DFT results

1. InP(100)–LuSi interface: r2SCAN meta-GGA interface energy E_int -0.34 J/m2
2. HfS2 on GaS: r2SCAN+rVV10 with HSE06 band edges conduction-band offset (HfS2 minus GaS) -1.339 eV
3. Cu3Ge(001) on a Cu2SiSe3(010) substrate: r2SCAN+rVV10 shortest film–substrate distance 2.34 Å, interface dipole -0.15 eV
4. BaNiO3(10-10) on a SrMg2Sb2(0001) substrate: r2SCAN+rVV10 work of separation 1.02 J/m2, shortest film–substrate distance 2.02 Å, interface dipole -1.59 eV
5. Pnma LaYO3(110) on P63/mmc MgMoN2(10-10): r2SCAN+rVV10 work of separation 1.64 J/m2, shortest film–substrate distance 1.99 Å, interface dipole -2.13 eV
6. Mg2Sn(111) on Pr2O2Te(101): r2SCAN+rVV10 with HSE06 band edges (remark: 4f levels left out) valence-band offset (Mg2Sn minus Pr2O2Te) 1.92 eV, conduction-band offset (Mg2Sn minus Pr2O2Te) -0.29 eV
7. Mg(0001) on TiSi2(111) (C49 structure): r2SCAN+rVV10 interface distance d_int 1.85 Å
8. amorphous Be0.7Si0.3O1.3 on monolayer WS2: r2SCAN with hybrid band edges (remark: a learned potential made the glass; this method failed its lab check) conduction-edge offset (Be0.7Si0.3O1.3 relative to WS2) 2.734 eV, valence-edge offset (hole barrier) 3.732 eV
9. Cmcm TiSi2(001) on I-42d AgAlSe2(110): r2SCAN+rVV10 with HSE06 band edges (remark: this method failed a lab check: a barrier's change between two metals on one substrate) E_c − E_F at the interface 0.45 eV, E_F − E_v at the interface 1.86 eV
10. Rb2Se3(010) on an AlAs(100) substrate: r2SCAN+rVV10 work of separation 0.80 J/m2, shortest film–substrate distance 2.48 Å, interface dipole -2.19 eV
11. S in place of Si at the interface of SiO2 on Si(001), abrupt model, 1.69×10¹⁴ per cm²: r2SCAN meta-GGA (remark: another sort of site lies lower; energies inside the oxide are probably several eV too high; a lone dopant may differ; an idealized interface; this method failed its lab check) E(O site, bulk SiO2) − E(main interface site) -1.29 eV, E(Si site, bulk SiO2) − E(main interface site) 7.85 eV
12. RuAl(100) on an InSe(0001) [P63/mmc] substrate: r2SCAN+rVV10 shortest film–substrate distance 2.44 Å, interface dipole -0.60 eV
13. CoSi/a-ZrO2 stack: r2SCAN with HSE06 band edges (remark: a learned potential made the glass; doubtful) E_F − E_v at the interface 3.798 eV
14. I-42d MgGeP2(110) on I-42d AgGaSe2(110): r2SCAN+rVV10 (remark: not checked against measurements) valence-band offset (MgGeP2 minus AgGaSe2) -0.24 eV, conduction-band offset (MgGeP2 minus AgGaSe2) 0.63 eV
15. β-AlxIn1−xGaO3 (x = 0.75)/β-(AlxGa1−x)2O3 (x = 0.125) interface, strained to β-Al0.75In0.25GaO3 (001): a dielectric-dependent hybrid+SOC conduction-band offset (β-Al0.25Ga1.75O3 minus β-Al0.75In0.25GaO3) -0.255 eV, theoretical energy gap of β-Al0.75In0.25GaO3 5.496 eV, theoretical energy gap of β-Al0.25Ga1.75O3 5.229 eV
16. c-BN(110) on a Rh(110) substrate: r2SCAN+rVV10 (remark: an idealized interface; this method failed its lab check) clamped-ion interfacial 1/C -1.9 m²/F, clamped-ion EOT penalty -0.7 Å
17. InxGa1−xAs (x = 0.6875)/GaAs1−xSbx (x = 0.375) interface, strained to InP (001): HSE06+SOC conduction-band offset (GaAs0.625Sb0.375 minus In0.6875Ga0.3125As) 0.456 eV, valence-band offset (In0.6875Ga0.3125As minus GaAs0.625Sb0.375) -0.297 eV, theoretical energy gap of In0.6875Ga0.3125As 0.477 eV, theoretical energy gap of GaAs0.625Sb0.375 0.637 eV
18. 3C-SiC(100)–NbAu2 interface: r2SCAN meta-GGA interface energy E_int 1.89 J/m2
19. Sr4P2O(110) on CsGeI3(11-20): r2SCAN+rVV10 with HSE06 band edges valence-band offset (Sr4P2O minus CsGeI3) 0.85 eV, conduction-band offset (Sr4P2O minus CsGeI3) 1.69 eV
20. TaNi2(110) deposited on AlAs(110): r2SCAN+rVV10 with HSE06 band edges (remark: this method failed a lab check: a barrier's change between two metals on one substrate) E_c − E_F at the interface 0.75 eV, E_F − E_v at the interface 1.23 eV
21. PtSb(10-10) on a Sb(0001) substrate: r2SCAN+rVV10 work of separation 0.49 J/m2, shortest film–substrate distance 2.82 Å, ΔΦ (PtSb relative to Sb) 0.39 eV
22. Si(100)–Ni2In3 interface: r2SCAN meta-GGA interface energy E_int 0.64 J/m2
23. Re(0001) on Sr-ended SrZrO3(101) (orthorhombic perovskite structure): r2SCAN+rVV10 interface distance d_int 2.58 Å
24. Pt_Ni at the B-type NiSi2(111)/Si(111) interface, 1.95×10¹⁴ per cm²: HSE06 hybrid DFT (remark: an idealized interface; the same calculation in r2SCAN failed its lab check) interfacial segregation energy relative to bulk NiSi2 -0.12 eV, ΔSBH for electrons (doped − undoped) -0.01 eV